Within HSE06 (partly with r²SCAN force constants) + T-matrix and Boltzmann transport, a H-for-N substitution in beta-Si₃N₄ (Wyckoff 2c N site on the threefold axis, charge state -2, H displaced off the site like an interstitial next to a vacancy, without free-carrier scattering, defect density 1×10^20 cm^-3, averaged over directions) (remark: the same calculation in r2SCAN missed its lab check on dopants that give free carriers; the defect's scattering is probably a little low; this method makes the pure crystal's conductivity far too high; rough, as an atom is too loosely held to be harmonic) is found to have a 1/κ_defective − 1/κ_pristine at 300 K of 5.7 m K/kW.